First-principles data

formula	system	method	remark	⁶⁷Zn quadrupole coupling constant (C_Q) [MHz]
non-crystalline InGaZnO4 formed by cooling at 3 kelvin per picosecond	Zn atom (bonded to 4 O; 3.68 Å from the defect) at an O vacancy (charge +2; the missing O was bonded to 2 In, 1 Ga and 1 Zn; nearest metals Zn at 2.0 Å, In at 2.4 Å, Ga at 2.6 Å, In at 2.8 Å and Zn at 3.2 Å)	HSE06 on r2SCAN geometries	such values missed their lab check; a learned potential made the glass	-21.5